Calculated properties

formula & symmetry & functional & result \\
\hline
Na$_{2}$PSe$_{4}$Tl & I$\bar{4}$2m, No. 121 & PBEsol & minimum optical phonon frequency ω$_{min}$ at the Γ point (imaginary modes negative) 13.27 cm-1; average ε$_{∞}$ 6.255; isotropically averaged refractive index n(λ → ∞) 2.501 \\
NdO$_{2}$Rb & R$\bar{3}$m, No. 166 & PBEsol & calculated energy band gap 0.00 eV \\
Na2YAsO4 & P2/m & OFR2 & formation enthalpy -2.02 eV per atom \\
Nb3W4Mo & P4/mmm & PET-OMat-S (machine-learned potential) & elastic constant C$_{44}$ 64.67 GPa; Poisson's ratio (Voigt–Reuss–Hill average) 0.351; longitudinal wave velocity of the polycrystalline aggregate 5.016 km s⁻¹; aggregate shear-wave velocity V$_{S}$ 2.400 km s⁻¹; θ$_{D}$^el 313.6 K \\